low-density amorphous InGaZnO4 (5.53 g/cm³), In atom (with a share of the trapped electrons; neighbours O at 2.13, 2.14 and 2.53 Å; nearest metal Ga at 2.77 Å; 3.12 Å from the defect) at interstitial H (charge -1; as a hydroxyl; nearest metals Ga at 2.4 Å, Zn at 2.5 Å, In at 3.1 Å, Ga at 3.4 Å and Zn at 3.6 Å) by r2SCAN (remark: a learned potential made the glass; metals trap two of the electrons, and in HSE06 such forms are almost never as stable as charge +1; includes a lasting rearrangement of the glass) => s-electron gain inside the atomic sphere vs. the same atom with no defect 0.22
one Sc atom on suspended single-layer 1H-WS2 containing one W vacancy, where it lands, in a periodic sheet of 80 atoms by r2SCAN+rVV10 => energy of the highest occupied state referenced to the atom-side vacuum level -5.77 eV, E_LUMO − E_vac (atom side) -5.49 eV
antiparallel bilayer of ZrSe2 on GaSe midway between AbbA BaC and AbbA CbA stacking, sites lettered from the bottom, anions in capitals, strained to a common lattice by optB86b-vdW (remark: not checked against measurements) => electrostatic potential of the top vacuum region relative to the bottom one -91.3 mV
polar Pca2₁ Hf0.5Zr0.5O2 containing Nd on 18.8% of cation sites together with compensating O-site vacancies on 4.69% of O sites, stress-free, one quasi-random Hf13Zr13Nd6O61 cell by r2SCAN (remark: not checked against measurements; the polar phase is strongly distorted) => bulk modulus (Voigt–Reuss–Hill average) 190 GPa, modulus of rigidity (Hill average) 84 GPa
SiMe2(NMe2)2 adsorbed on bare α-Al2O3(0001), coverage 0.73 per nm², intact by HSE06-D3//r2SCAN+rVV10 (remark: not checked against measurements; at best metastable, as a reacted form is lower in r2SCAN+rVV10) => adsorption energy, negative when adsorption is favourable -2.74 eV
*SiH2F → *SiH2 + *F over W(110) by rev-vdW-DF2 => dTS(F-Si), breaking bond 2.19 Å, abs(ν_imag) at the TS, rigid slab 200 cm⁻¹, q_Bader(ads) at the TS -0.79 e, ZPE correction to Ea,fwd -0.01 eV
amorphous InGaZnO_x (In/Ga/Zn molar ratio 1/1/4), metal with the most spin at interstitial H (charge 0; with a neutral H atom or a hole on O) by r2SCAN (remark: a learned potential made the glass; the isotropic part lacks core polarization; such forms are almost never the stable ones; most sites ionize in HSE06) => isotropic ⁶⁷Zn hyperfine coupling (mean over 8 sites where that is Zn) -44.0 MHz, isotropic ⁶⁷Zn hyperfine coupling (lowest of 8 sites where that is Zn) -69.0 MHz, isotropic ⁶⁷Zn hyperfine coupling (highest of 8 sites where that is Zn) 7.0 MHz, scatter (1σ) of the isotropic ⁶⁷Zn hyperfine coupling (over 8 sites where that is Zn) 23 MHz
amorphous InGaZnO_x (In/Ga/Zn molar ratio 1/4/1), O atom (neighbours Ga at 1.86 Å (which has 5 O), Ga at 1.96 Å (5 O), Zn at 2.00 Å (5 O); 2.21 Å from the defect) at an O vacancy holding one H (charge 0; as H on metal; the missing O was bonded to 2 Ga; nearest metals Ga at 1.8 Å, Ga at 2.5 Å, Zn at 2.7 Å, Ga at 2.8 Å and Zn at 3.0 Å) by r2SCAN (remark: a learned potential made the glass; this form is never the stable one in HSE06) => local s spin magnetization inside the PAW sphere 0.008 electrons, p-orbital spin population in the atom's PAW sphere 0.119 electrons
Cu(110) with one Cu atom 3.7 Å below the surface replaced by P by rev-vdW-DF2 (remark: this method missed its lab check on pure metals) => ΔE_sub (P from PH3(g) − 3/2 H2(g), Cu to Cu(s)) -0.12 eV
NbN (niobium(III) nitride) (P-6m2, No. 187), one H atom captured by the Nb monovacancy by r2SCAN+rVV10 on rescaled r2SCAN geometries (remark: not checked against measurements) => common logarithm of the vacancy content per matrix atom that puts half of the H in H–vacancy complexes at 100 °C -10.5, common logarithm of the vacancy content per matrix atom that puts half of the H in H–vacancy complexes at 400 °C -6.1, common logarithm of the vacancy content per matrix atom that puts half of the H in H–vacancy complexes at 800 °C -4.1
4H-SiC (P63mc), Sr on C's site, on the 2a site with 4 Si neighbours at a mean 1.89 Å by HSE06 => nearest-neighbour distance dNN of Sr (neighbour: Si), charge +4 2.54 Å, Sr off-site displacement, q = +4 0.91 Å, nearest-neighbour distance dNN of Sr (neighbour: Si), charge +3 2.54 Å, Sr off-site displacement, q = +3 0.92 Å, nearest-neighbour distance dNN of Sr (neighbour: Si), charge +2 2.53 Å, Sr off-site displacement, q = +2 0.93 Å
the reaction Mo(NH)Cl2* + H* → Mo(NH)Cl* + HCl* on Mo/N-terminated β-Mo2N(001) by RPBE//rev-vdW-DF2 (remark: the saddle is only one stage's, and another may be higher; DFT didn't follow the whole path) => activation energy relative to the separately adsorbed reactants 2.40 eV
uncovered (111) face of rhodium, C atom (bonded to 3 H and Si; one of 2 alike) of intact adsorbed SiMe2(NMe2)2, coverage 1.01 per nm² by r2SCAN ΔSCF on r2SCAN+rVV10 geometries (remark: not checked against measurements) => initial-state part of the C 1s shift (relative to C bonded to 3 H and Si in gaseous SiMe2(NMe2)2, after adding the adsorbate-free surface's work function) 2.18 eV
hcp elemental cadmium, r2SCAN structure by r2SCAN + Boltzmann transport with a constant relaxation time (remark: this method missed its lab check on Hall coefficients for a constant mean free path; the mean Hall coefficient's sign depends on the scattering that is assumed) => weak-field ordinary Hall coefficient at 295 K with the magnetic field along the a axis -0.933 ×10⁻¹⁰ m³/C, ordinary Hall coefficient R0 in the low-field limit (T = 295 K, H ∥ c, negative for electrons) 1.26 ×10⁻¹⁰ m³/C, orientationally averaged weak-field ordinary Hall coefficient at 295 K -0.202 ×10⁻¹⁰ m³/C
clean Si(001)-2×1 having a lone gallium atom in the subsurface position just under the site, reaction PH3(g) → PH2* + H* (dissociative adsorption) at the two atoms of one dimer (bare Si and bare Si), 2.36 nm² cell by r2SCAN+rVV10 => d(P–Si) at the TS (bond formed) 2.28 Å, d(H–Si) at the TS (bond formed) 2.04 Å, TS bond length of the P–H bond that is cleaved 1.57 Å, lower bound on the imaginary frequency of the transition state 919 cm⁻¹
O⁻ production by DEA to gas-phase AsOBr3 with AsBr3 as the neutral fragment by CCSD(T)//ωB97X-D3(BJ) (remark: not checked against measurements) => thermodynamic threshold energy at 0 K 1.76 eV
Al(CH3)3* → Al(CH3)2* + CH3* on Al/Ni-terminated NiAl(110) by harmonic transition-state theory on optB88-vdW//rev-vdW-DF2 (remark: the same calculation in rev-vdW-DF2 missed its lab check on barriers) => log10 of the forward rate coefficient in s⁻¹ at 200 °C 11.0, log10 of the forward rate coefficient in s⁻¹ at 300 °C 11.4, log10 of the forward rate coefficient in s⁻¹ at 400 °C 11.6, log10 of the reverse rate constant in s⁻¹ at 300 °C, per site at unit coverages 10.7, log10 of the fraction of gas-phase collisions with the surface that lead to reaction at 300 °C 0.0
rutile (titanium(IV) oxide), Cu_Ti defect, charge 0, spin 3/2, about C1 symmetry, nucleus: Ti with 6 O at 1.88 to 2.10 Å, 3.49 Å from the atom with the most spin by HSE06 (remark: hardly checked against measurements for such a metal; a lower, rearranged state exists) => A_iso(⁴⁷Ti) -0.62 MHz, anisotropic HFCC b(⁴⁷Ti) in A∥ = A_iso + 2b -0.15 MHz
gas-phase DEA reaction e⁻ + OsBr → Os + Br⁻ by B2GP-PLYP-D3(BJ)//ωB97X-D3(BJ) (remark: not checked against measurements; includes a large, rough spin-orbit shift) => thermodynamic threshold energy at 0 K -0.21 eV
the second transition state in the aqueous cleavage of the Ge-Ge bond of Ge(GeH3)(OH)2-GeH3 (a cluster model of germanium) by F⁻, 3 further explicit waters, etchant at 1 mol/L, direct path with no adduct; at this point: H transfer by B3LYP-D4/C-PCM => distance between the central Ge and the leaving Ge 4.093 Å, unsigned wavenumber of the imaginary mode 1409 cm⁻¹
amorphous Ga2O3, O atom (bonded to 3 Ga at 1.87 to 1.97 Å) (the 2nd highest in coupling of 3 such), defect-free, quenched sample 2 by HSE06 on r2SCAN geometries (remark: such values missed their lab check; a learned potential made the glass) => ¹⁷O NMR quadrupolar coupling parameter C_Q 6.13 MHz
GaCl3 on the 2×1 reconstructed Si(100) surface terminated by one Cl per dimer atom, coverage 0.85 per nm², intact by r2SCAN+rVV10 => deformation energy of the surface 0.03 eV, distortion energy of the adsorbate, E_dist,ads 0.05 eV, interaction energy between the deformed adsorbate and the deformed surface -0.49 eV, change in nonlocal dispersion energy on adsorption -0.25 eV, ZPE change on adsorption 0.01 eV, ω_max of the adsorbate (harmonic) 451 cm⁻¹
amorphous In2O3, O atom (bonded to 4 In at 2.17 to 2.36 Å), defect-free, quenched sample 4 by r2SCAN with semicore states (remark: such values missed their lab check; a learned potential made the glass) => ¹⁷O NMR quadrupolar coupling parameter C_Q 2.66 MHz
clean Cu2O(111), ordered monolayer of the thiol C7H8S (R-SH → RS* + H*, R = benzyl, H* on a surface anion) by BEEF-vdW on rev-vdW-DF2 geometries (remark: this kind of calculation missed its lab check; a non-stoichiometric surface may be more stable; at one density or more, the molecules pull a cation off the surface, and may etch it; at one density or more, includes a rearrangement of the surface) => most favorable packing density by energy per molecule (3.23 or 4.84) 3.23 molecules/nm²